formula  system  method  remark  result
amorphous In-Ga oxide (In:Ga = 2:1)  O atom (neighbours In at 2.07 Å (which has 5 O), In at 2.11 Å (7 O), In at 2.27 Å (7 O), In at 2.42 Å (6 O)), defect-free, quenched sample 5, 1 eV broadening, energy scale calibrated to ZnO's measured peak  r2SCAN with half a core hole  such values missed their lab check; a learned potential made the glass  leading-edge position of the O K-edge XAS at σ_abs = 0.25 Mb 531.07 eV; spectral centroid Ec of the oxygen K-edge absorption in the range 528 to 548 eV 538.71 eV; photon energy of the 1st of 3 absorption maxima at the oxygen K edge 533.0 eV; O K-edge absorption peak energy (2nd of 3 peaks) 539.2 eV; energy of the 3rd of 3 peaks in the O K-edge XAS spectrum 544.3 eV
amorphous In-Ga-O with In:Ga = 1:5  O atom (neighbours Ga at 1.84 Å (which has 5 O), Ga at 1.96 Å (5 O), Ga at 1.98 Å (5 O), Ga at 2.21 Å (5 O)), defect-free, melt-quenched sample 8, broadened by 1 eV, energy scale aligned to the experimental peak of ZnO  r2SCAN with half a core hole  such values missed their lab check; a learned potential made the glass  leading-edge position of the O K-edge XAS at σ_abs = 0.25 Mb 532.87 eV; spectral centroid Ec of the oxygen K-edge absorption in the range 528 to 548 eV 539.76 eV; photon energy of the 1st of 3 absorption maxima at the oxygen K edge 534.9 eV; O K-edge absorption peak energy (2nd of 3 peaks) 539.7 eV; energy of the 3rd of 3 peaks in the O K-edge XAS spectrum 541.5 eV
amorphous InGaZnO4 of low density (5.24 g/cm³)  O atom (neighbours Zn at 1.93 Å (which has 4 O), Zn at 1.95 Å (4 O), In at 2.10 Å (5 O), Zn at 2.31 Å (4 O)), defect-free, quenched sample 8, 1 eV broadening, energy scale calibrated to ZnO's measured peak  r2SCAN with half a core hole  such values missed their lab check; a learned potential made the glass  leading-edge position of the O K-edge XAS at σ_abs = 0.25 Mb 531.70 eV; spectral centroid Ec of the oxygen K-edge absorption in the range 528 to 548 eV 538.58 eV; photon energy of the 1st of 3 absorption maxima at the oxygen K edge 534.4 eV; O K-edge absorption peak energy (2nd of 3 peaks) 539.6 eV; energy of the 3rd of 3 peaks in the O K-edge XAS spectrum 542.3 eV
amorphous In-Ga-Zn oxide (In:Ga:Zn = 2:3:1)  O atom (neighbours In at 2.08 Å (which has 6 O), In at 2.09 Å (6 O), In at 2.14 Å (6 O)), defect-free, quenched sample 7, 1 eV broadening, energy scale calibrated to ZnO's measured peak  r2SCAN with a full core hole  such values missed their lab check; a learned potential made the glass  leading-edge position of the O K-edge XAS at σ_abs = 0.25 Mb 531.61 eV; spectral centroid Ec of the oxygen K-edge absorption in the range 528 to 548 eV 538.45 eV; photon energy of the 1st of 2 absorption maxima at the oxygen K edge 533.3 eV; O K-edge absorption peak energy (2nd of 2 peaks) 538.5 eV
amorphous indium gallium zinc oxide with an atomic ratio of In:Ga:Zn = 1:1:2  O atom (neighbours Ga at 1.81 Å (which has 4 O), Zn at 1.95 Å (4 O), In at 2.05 Å (5 O)), defect-free, melt-quenched sample 6, broadened by 1 eV, energy scale aligned to the experimental peak of ZnO  r2SCAN with a full core hole  such values missed their lab check; a learned potential made the glass  leading-edge position of the O K-edge XAS at σ_abs = 0.25 Mb 531.89 eV; spectral centroid Ec of the oxygen K-edge absorption in the range 528 to 548 eV 538.95 eV; photon energy of the 1st of 3 absorption maxima at the oxygen K edge 533.2 eV; O K-edge absorption peak energy (2nd of 3 peaks) 537.8 eV; energy of the 3rd of 3 peaks in the O K-edge XAS spectrum 539.9 eV
amorphous In-Ga-Zn oxide (In:Ga:Zn = 3:1:1)  O atom (neighbours Zn at 1.87 Å (which has 4 O), Ga at 1.92 Å (6 O), In at 2.03 Å (6 O)), defect-free, quenched sample 8, 1 eV broadening, energy scale calibrated to ZnO's measured peak  LAK with a full core hole on r2SCAN geometries  such values missed their lab check; a learned potential made the glass  leading-edge position of the O K-edge XAS at σ_abs = 0.25 Mb 531.91 eV; spectral centroid Ec of the oxygen K-edge absorption in the range 528 to 548 eV 538.70 eV; photon energy of the 1st of 4 absorption maxima at the oxygen K edge 534.0 eV; O K-edge absorption peak energy (2nd of 4 peaks) 537.2 eV; energy of the 3rd of 4 peaks in the O K-edge XAS spectrum 539.5 eV; photon energy of the 4th of 4 absorption maxima at the oxygen K edge 541.0 eV
amorphous indium gallium zinc oxide with an atomic ratio of In:Ga:Zn = 2:1:2  O atom (neighbours Ga at 1.86 Å (which has 4 O), Zn at 2.00 Å (4 O), In at 2.19 Å (5 O), In at 2.57 Å (4 O); 2.23 Å from the defect) at an O vacancy (charge 0; the missing O was bonded to 2 In and 1 Ga; nearest metals In at 1.5 Å, In at 2.0 Å, Ga at 2.1 Å, Ga at 3.2 Å and Zn at 3.4 Å), smeared by 1 eV, energy axis anchored to the peak position measured for ZnO  r2SCAN with half a core hole  such values missed their lab check; a learned potential made the glass  leading-edge position of the O K-edge XAS at σ_abs = 0.25 Mb 531.63 eV; spectral centroid Ec of the oxygen K-edge absorption in the range 528 to 548 eV 538.56 eV; photon energy of the 1st of 3 absorption maxima at the oxygen K edge 533.4 eV; O K-edge absorption peak energy (2nd of 3 peaks) 535.8 eV; energy of the 3rd of 3 peaks in the O K-edge XAS spectrum 541.9 eV
amorphous In-Ga-O with In:Ga = 1:2  O atom (of a hydroxyl; neighbours Ga at 1.96 Å (which has 5 O), In at 2.23 Å (6 O); H at 0.971 Å; 0.97 Å from the defect) at interstitial H (charge +1; as a hydroxyl; nearest metals Ga at 2.5 Å, Ga at 2.7 Å, Ga at 2.7 Å, In at 2.7 Å and Ga at 3.3 Å), smeared by 1 eV, energy axis anchored to the peak position measured for ZnO  r2SCAN with half a core hole  such values missed their lab check; a learned potential made the glass  leading-edge position of the O K-edge XAS at σ_abs = 0.25 Mb 533.91 eV; spectral centroid Ec of the oxygen K-edge absorption in the range 528 to 548 eV 540.11 eV; photon energy of the 1st of 3 absorption maxima at the oxygen K edge 535.9 eV; O K-edge absorption peak energy (2nd of 3 peaks) 538.7 eV; energy of the 3rd of 3 peaks in the O K-edge XAS spectrum 542.8 eV